DFT results

At the ωB97M-V/SMD//B3LYP-D4 level, the aqueous In–As cleavage intermediate of In(OH)₂(H₂O)-AsH₂ (cluster model for InAs) with OH⁻ as the attacking species (6 further explicit waters, etchant at 1 mol/L, hydrolysis; at this point: with the bond broken and no new group other than water on the metal) shows a In-As Wiberg bond order (bond to the leaving group) of 0.05, an intrinsic atomic orbital charge on the central In of 1.56 e and an intrinsic atomic orbital charge on the leaving As of -0.65 e.